First-principles data

- bare Al(111), ordered monolayer of the alcohol C4H10O (R-OH → RO* + ½ H2, R = butyl), 4.15 molecules per nm², 2 per cell: rev-vdW-DF2 (remark: not checked against measurements; a thicker slab binds a little more weakly) ΔE_rxn per molecule (vs uncoated surface + gas, negative if favourable) -1.37 eV, area-normalized reaction energy with respect to the uncoated substrate and the vapor (negative values favorable) -5.7 eV/nm²
- bare Ti(0001), ordered monolayer of the amine C18H39N (R-NH2 → RNH2*, R = octadecyl), 5.39 molecules per nm², 2 per cell: BEEF-vdW on rev-vdW-DF2 geometries (remark: not checked against measurements; r2SCAN+rVV10's magnetism here may be an artefact; without spin, though the layer may be magnetic) ΔE_rxn per molecule (vs uncoated surface + gas, negative if favourable) -1.92 eV
- bare Ta(110) surface, ordered monolayer of the phosphonic acid C4H11O3P (R-PO(OH)2 → RPO3* + H2, R = butyl), 5.21 molecules per nm², 2 per cell: optB88-vdW on rev-vdW-DF2 geometries (remark: not checked against measurements) ΔE_rxn per molecule (vs uncoated surface + gas, negative if favourable) -4.03 eV
- unmodified AlN (10-10) surface, ordered monolayer of the carboxylic acid C12H22O2 (R-COOH → RCOO* + H*, R = undec-10-enyl, H* on a surface anion), 2.59 molecules per nm², 2 per cell: r²SCAN+rVV10 on rev-vdW-DF2 geometries (remark: not checked against measurements) ΔE_rxn per molecule (vs uncoated surface + gas, negative if favourable) -5.58 eV
- pristine Ta-terminated θ-TaN (0001) surface, ordered monolayer of the amine C8H19N (R-NH2 → RNH2*, R = octyl), 5.38 molecules per nm², 2 per cell: optB88-vdW on rev-vdW-DF2 geometries (remark: not checked against measurements; the uncoated surface has a lower, rebuilt form) ΔE_rxn per molecule (vs uncoated surface + gas, negative if favourable) -1.85 eV
- bare rutile TiO2(110), ordered monolayer of the thiol C6HF5S (R-SH → RS* + H*, R = pentafluorophenyl, H* on a surface anion), 2.61 molecules per nm², 1 per cell: BEEF-vdW on rev-vdW-DF2 geometries (remark: not checked against measurements; sensitive to the slab's thickness) ΔE_rxn per molecule (vs uncoated surface + gas, negative if favourable) -0.71 eV
- bare Ag(111), ordered monolayer of the alcohol C4H10O (R-OH → RO* + ½ H2, R = butyl), 4.63 molecules per nm², 1 per cell: optB88-vdW on rev-vdW-DF2 geometries (remark: not checked against measurements) ΔE_rxn per molecule (vs uncoated surface + gas, negative if favourable) -0.23 eV
- bare W(110), ordered monolayer of the phosphonic acid C11H26NO3P (R-PO(OH)2 → RPO3H* + ½ H2, R = 11-aminoundecyl), 3.54 molecules per nm², 1 per cell: rev-vdW-DF2 (remark: not checked against measurements) ΔE_rxn per molecule (vs uncoated surface + gas, negative if favourable) -3.62 eV, area-normalized reaction energy with respect to the uncoated substrate and the vapor (negative values favorable) -12.8 eV/nm², φ (uncoated substrate) 5.06 eV